* La-Ir-Ag-Au compound La2IrAgAu (No. 129), 193Ir Mössbauer spectroscopy: DFT (r2SCAN) Ir Mössbauer shift δ (w.r.t. Ir metal) 3.51 mm/s
* K2ZrTe3O12 (R-3m): DFT (r2SCAN) m* of holes parallel to the (001) plane 6.1 m₀, mh* along c 1.4 m₀
* Ac3ScRh2O9 (actinium scandium rhodium oxide) (No. 164): hybrid DFT (HSE06) calculated bandgap energy 2.97 eV
* Cl3IPt (No. 12): r2SCAN+rVV10 density-of-states mass of conduction electrons 0.93 m₀, NC (300 K) 2.3e+19 cm^-3, E_CB2 − E_CB1 0.31 eV, effective hole mass 1.7 m₀, hole density-of-states effective mass 1.7 m₀, effective density of states for holes at T = 300 K 5.7e+19 cm^-3
* Hf-Pd compound HfPd5 (No. 65): DFT (r2SCAN) mean ε2 over 800–2500 nm (interband only, no Drude term) 32
* Rb4AgCl6 (rubidium silver chloride) (No. 128): r2SCAN+rVV10 shifted to the HSE06 gap calculated absorption edge offset above Eg 0.11 eV, energy at which direct absorption first reaches 10 per micrometre 2.28 eV, direct-transition absorption coefficient α(589 nm) 1.2 per μm, ideal solar cell efficiency for a 0.5 μm thick absorber with direct absorption only 22.6 %
* As2ClNd5O10 (No. 12): DFT (r2SCAN) (remark: 4f levels left out) rate of change of the band gap with pressure 10.7 meV/GPa, calculated band gap volume deformation potential -1.01 eV, calculated V(∂Eg^dir/∂V) -2.58 eV, bulk modulus under hydrostatic loading 94.8 GPa
* Sc-Ni-Rh compound ScNiRh2 (No. 123): DFT (r2SCAN) incompressibility 182 GPa
* TaS3 (P21/m): r2SCAN+rVV10 ε″ (interband, 0.5 eV) 13, ε″ (interband, 0.75 eV) 4.2, ε″ (interband, 1 eV) 2.1, ε″ (interband, 1.25 eV) 2.3, ε″ (interband, 1.5 eV) 3.8, ε″ (interband, 2 eV) 5.1
* AcN2 (actinium nitride) (No. 15): DFT (r2SCAN) (remark: metallic, and in good metals electrons carry most of the heat) bulk-to-shear modulus ratio 2.38, compressional wave velocity 4.27 km/s, transverse acoustic velocity 2.21 km/s, Debye velocity 2.48 km/s, Debye temperature θD 292 K, κ_min 0.76 W m⁻¹ K⁻¹
* NiSTe (No. 31): r2SCAN shifted to the HSE06 gap refractive index for 589 nm light polarised parallel to the a-axis 2.76, refractive index n along [010] at λ = 589 nm 3.82, n (E ∥ c, λ = 589 nm) 2.91
* RhPtZn (Pm): DFT (r2SCAN) absorption cross section per unit volume of a small sphere in water from 400 to 700 nm 16 μm²/μm³, absorption cross section per unit volume of a small sphere in water from 700 to 1350 nm 3.2 μm²/μm³